Within r2SCAN+rVV10, Sn(NMe2)4 adsorbed on aminated monoclinic HfO2(001), with 3.8 bridging NH2 and 3.8 bridging OH per nm² (molecularly adsorbed at 0.95 per nm²) (remark: the surface is metastable, as it has a lower form; at best metastable, as a reacted form is lower in r2SCAN+rVV10) is found to have a shortest N(adsorbate)-Hf(surface) bond length of 2.52 Å, a shortest Sn(adsorbate)-O(surface) bond length of 2.17 Å, a d_min(H···N) for N-H···N hydrogen bonds donated by the surface of 2.20 Å, a largest change in d(Sn–N) from the free to the adsorbed molecule of 0.193 Å, a largest change in d(C–N) from the free to the adsorbed molecule of 0.028 Å and a largest change in d(C–H) from the free to the adsorbed molecule of -0.012 Å.